Task: estimate the PBE0-D3(BJ)//ωB97X-D3(BJ) result for the removal of one iodine atom from an isolated InBr2I molecule to leave InBr2 (remark: not checked against measurements).
Answer: BDE at 0 K 2.57 eV

Q: What does r2SCAN-D4//ωB97X-D3(BJ) give for the gas-phase dissociation WO(OMe)2 → WO(OMe) + OCH3 (remark: not checked against measurements)?
A: The BDE at 0 K is 4.68 eV.

Task: estimate the CCSD(T)//ωB97X-D3(BJ) result for the gas-phase dissociation NiOBr → NiO + Br (remark: not checked against measurements).
Answer: BDE at 0 K 2.76 eV

Task: estimate the CCSD(T)//ωB97X-D3(BJ) result for the removal of one oxygen atom from an isolated ZrO2 molecule to leave ZrO (remark: not checked against measurements; a ground state's spin is unsure).
Answer: BDE at 0 K 6.42 eV